First-principles data

crystal & case & theory & remark & result \\
\hline
($\bar{1}$11) facet of monoclinic HfO$_{2}$ bearing 2.3 terminal and 6.9 bridging chlorine atoms per square nanometer & bis(ethylbenzene)molybdenum adsorbed, 1.31 nm² supercell & transition-state theory on r2SCAN+rVV10 & not checked against measurements; an electron probably moves on adsorption; includes the strain of a crowded layer & Arrhenius E$_{des}$ for intact molecular desorption at 250 °C 0.82 eV; log10 of the desorption prefactor of the molecularly adsorbed species in s⁻¹ at 250 °C 18.0; log10(k$_{des}$/s⁻¹) for molecular desorption at 150 °C 8.3; log10(k$_{des}$/s⁻¹) for molecular desorption at 250 °C 10.2; log10(k$_{des}$/s⁻¹) for molecular desorption at 350 °C 11.4; log10(k$_{des}$/s⁻¹) for molecular desorption at 450 °C 12.3 \\
bare W(110) & tetrakis(dimethylamido)hafnium adsorbed on a full inhibitor layer of acetone (bound by acetone → C3H5O* + ½ H2; 4.7 per nm²), less one molecule per cell,, 1.48 nm² cell & transition-state theory on r2SCAN+rVV10 & not checked against measurements; with estimated vibrations & Arrhenius E$_{des}$ for intact molecular desorption at 250 °C 0.84 eV; log10 of the desorption prefactor of the molecularly adsorbed species in s⁻¹ at 250 °C 19.1; log10(k$_{des}$/s⁻¹) for molecular desorption at 150 °C 9.1; log10(k$_{des}$/s⁻¹) for molecular desorption at 250 °C 11.0; log10(k$_{des}$/s⁻¹) for molecular desorption at 350 °C 12.3 \\
dried amorphous SiO2, with strained, exposed Si and 1.4 free OH per nm² & bis(ethylcyclopentadienyl)ruthenium adsorbed on a full inhibitor layer of aniline (bound by aniline → C6H6N* + H*; 1.4 per nm²), less one molecule per cell,, 1.45 nm² cell & transition-state theory on ωB97M-V//r2SCAN+rVV10 & not checked against measurements; crowded by its periodic images; one patch of a glass that a learned potential made; the slab has a lower form; with estimated vibrations & Arrhenius E$_{des}$ for intact molecular desorption at 250 °C 1.10 eV; log10(k$_{des}$/s⁻¹) for molecular desorption at 150 °C 5.2; log10(k$_{des}$/s⁻¹) for molecular desorption at 250 °C 7.7; log10(k$_{des}$/s⁻¹) for molecular desorption at 350 °C 9.4 \\